DFT results

Fe5Al6 (space group Immm) (+1% biaxial strain in the (010) plane, other dimensions held) was studied in PBEsol (remark: doubtful), where its E_strained − E_unstrained equals 2.654 meV atom⁻¹.
orthorhombic SnCoCuSe4 (space group Imma) (+2% isotropic strain within the (001) plane) was studied in PET-OMAD-S (machine-learned potential), where its E_strained − E_unstrained equals 5.233 meV atom⁻¹ and its mean in-plane normal stress in the tension-positive convention equals 2.010 GPa.
Within PET-OMAD-S (machine-learned potential), tetragonal Pb4SnS2Te3 (space group I4mm) (-0.8% isotropic strain within the (001) plane) is found to have an E_strained − E_unstrained of 1.577 meV atom⁻¹ and a mean in-plane normal stress in the tension-positive convention of -1.080 GPa.
Ga3Al2P4Sb (space group R3m) (-0.75% biaxial strain in the (11-20) plane) was studied in SevenNet-0 (machine-learned potential), where its E_strained − E_unstrained equals 0.896 meV atom⁻¹ and its mean in-plane normal stress in the tension-positive convention equals -0.866 GPa.
Ag2HgPbS2Te2 (space group C2) (-2% uniaxial strain along [010]) was studied in MACE-MPA-0 (machine-learned potential), where its E_strained − E_unstrained equals 0.530 meV atom⁻¹ and its uniaxial stress (tension positive) equals -0.270 GPa.
titanium dioxide(B) (shear strain of +2.25% between the [001] and [010] directions) was studied in r²SCAN, where its E_strained − E_unstrained equals 1.191 meV atom⁻¹ and its tangential stress equals 1.420 GPa.
Ga4Al3P6As (space group R3m) (+0.5% biaxial strain in the (10-10) plane) was studied in PET-OMAD-S (machine-learned potential), where its E_strained − E_unstrained equals 0.483 meV atom⁻¹ and its mean in-plane normal stress in the tension-positive convention equals 0.756 GPa.
Within rev-vdW-DF2, monoclinic ZrHfCu4Se6 (space group Pm) (uniaxial [010] strain of +0.8%) is found to have an E_strained − E_unstrained of 0.438 meV atom⁻¹ and a uniaxial stress (tension positive) of 0.826 GPa.
Within CHGNet 0.3.0 (machine-learned potential), orthorhombic ZrHfBa2F12 (space group C222) (+1.5% isotropic strain within the (100) plane) is found to have an E_strained − E_unstrained of 3.227 meV atom⁻¹ and a mean in-plane normal stress in the tension-positive convention of 2.161 GPa.
Within MACE-MPA-0 (machine-learned potential), Fe3AlN4 (space group R3m) (+2.4% biaxial strain in the (0001) plane, other dimensions held) is found to have an E_strained − E_unstrained of 11.54 meV atom⁻¹ and a mean in-plane normal stress in the tension-positive convention of 7.121 GPa.
Within PBEsol, monoclinic Y2C3N6 (space group C2/m) (+1.2% isotropic strain within the (001) plane) is found to have an E_strained − E_unstrained of 1.653 meV atom⁻¹ and a mean in-plane normal stress in the tension-positive convention of 1.939 GPa.
Within PET-OMat-S+D3(BJ) (machine-learned potential), Au2CuAgIn4Te8 (space group Amm2) (+1% biaxial strain in the (001) plane) is found to have an E_strained − E_unstrained of 0.704 meV atom⁻¹ and a mean in-plane normal stress in the tension-positive convention of 0.361 GPa.
trigonal Sn3Br4I2 (space group P-3m1) (+1% isotropic strain within the (0001) plane) was studied in r2SCAN+rVV10, where its E_strained − E_unstrained equals 0.599 meV atom⁻¹ and its mean in-plane normal stress in the tension-positive convention equals 0.276 GPa.
Within PBEsol, β-lithium phosphate (space group Pmn2_1) (uniaxial [100] strain of -1%) is found to have an E_strained − E_unstrained of 0.394 meV atom⁻¹ and a uniaxial stress (tension positive) of -1.010 GPa.
Within MACE-MPA-0 (machine-learned potential), tetragonal Cu3Zr5 (space group P4/mmm) (+0.5% isotropic strain within the (001) plane) is found to have an E_strained − E_unstrained of 0.272 meV atom⁻¹ and a mean in-plane normal stress in the tension-positive convention of 0.465 GPa.
Within EAM (force field), TiTaFeCo (space group F-43m) (-3% biaxial strain in the (001) plane, other dimensions held) is found to have an E_strained − E_unstrained of 27.99 meV atom⁻¹ and a mean in-plane normal stress in the tension-positive convention of -11.58 GPa.
Within PET-OMat-S (machine-learned potential), cubic InTi3N (space group Pm-3m) (-1% isotropic strain within the (001) plane) is found to have an E_strained − E_unstrained of 1.472 meV atom⁻¹ and a mean in-plane normal stress in the tension-positive convention of -1.569 GPa.
cubic FeBe5 (space group F-43m) (uniaxial [001] strain of -1.5%) was studied in PBEsol, where its E_strained − E_unstrained equals 1.437 meV atom⁻¹ and its uniaxial stress (tension positive) equals -3.767 GPa.
orthorhombic CoCdF5 (space group Immm) (shear strain of +1.2% between the [010] and [001] directions) was studied in SevenNet-l3i5 (machine-learned potential), where its E_strained − E_unstrained equals 0.060 meV atom⁻¹ and its tangential stress equals 0.108 GPa.
tetragonal AuNaC2 (space group P4/mmm) ((001) plane strained biaxially by +2%, remaining dimensions unchanged) was studied in SCAN+rVV10, where its E_strained − E_unstrained equals 3.127 meV atom⁻¹ and its mean in-plane normal stress in the tension-positive convention equals 1.293 GPa.
dolomite-type MgCdC2O6 (space group R-3) (-4.5% uniaxial strain along [11-20]) was studied in PBEsol, where its E_strained − E_unstrained equals 11.11 meV atom⁻¹ and its uniaxial stress (tension positive) equals -7.444 GPa.
Within PBEsol, hexagonal diamond silicon (-1.2% isotropic strain within the (11-20) plane) is found to have an E_strained − E_unstrained of 3.900 meV atom⁻¹ and a mean in-plane normal stress in the tension-positive convention of -2.616 GPa.
Within PET-OMat-S (machine-learned potential), monoclinic Ni5AgCo2 (space group P2) (+0.75% isotropic strain within the (001) plane) is found to have an E_strained − E_unstrained of 1.422 meV atom⁻¹ and a mean in-plane normal stress in the tension-positive convention of 2.561 GPa.
Within PET-OMat-S (machine-learned potential), orthorhombic Pt2MnZr (space group Pmmm) (+0.5% isotropic strain within the (001) plane) (remark: not the ground state) is found to have an E_strained − E_unstrained of 0.410 meV atom⁻¹ and a mean in-plane normal stress in the tension-positive convention of 0.813 GPa.
orthorhombic W3MoTe8 (space group Imm2) ((010) plane strained biaxially by +2%, remaining dimensions unchanged) was studied in rev-vdW-DF2 (remark: doubtful: two programs disagree under rev-vdW-DF2), where its E_strained − E_unstrained equals 9.458 meV atom⁻¹.
alpha-lead(II) oxide (space group P4/nmm) (shear strain of +6.75% between the [100] and [001] directions) was studied in optB86b-vdW, where its E_strained − E_unstrained equals 5.607 meV atom⁻¹ and its tangential stress equals 1.317 GPa.
Zr2Si (space group I4/mcm) (+1.2% uniaxial strain along [110]) was studied in CHGNet 0.3.0 (machine-learned potential), where its E_strained − E_unstrained equals 0.730 meV atom⁻¹ and its uniaxial stress (tension positive) equals 1.006 GPa.
Within r²SCAN, ZnSiO3 (space group Ibam) (-2% uniaxial strain along [001]) is found to have an E_strained − E_unstrained of 3.301 meV atom⁻¹ and a uniaxial stress (tension positive) of -3.743 GPa.
Within r²SCAN, Mn3Sn (space group P63/mmc) (+1.2% shear strain between [0001] and [1-100]) (remark: doubtful) is found to have an E_strained − E_unstrained of 0.453 meV atom⁻¹ and a tangential stress of 0.731 GPa.
Within MACE-MPA-0 (machine-learned potential), orthorhombic NbTaB3 (space group Amm2) (uniaxial [010] strain of +0.5%) is found to have an E_strained − E_unstrained of 0.245 meV atom⁻¹ and a uniaxial stress (tension positive) of 1.549 GPa.
Within PET-OMat-S (machine-learned potential), Co5In2Ni (space group R3m) (+2% biaxial strain in the (10-10) plane, other dimensions held) is found to have an E_strained − E_unstrained of 9.648 meV atom⁻¹ and a mean in-plane normal stress in the tension-positive convention of 5.276 GPa.
orthorhombic CoSc2As (space group Amm2) (-1.2% isotropic strain within the (010) plane) was studied in MACE-MPA-0 (machine-learned potential), where its E_strained − E_unstrained equals 2.628 meV atom⁻¹ and its mean in-plane normal stress in the tension-positive convention equals -2.014 GPa.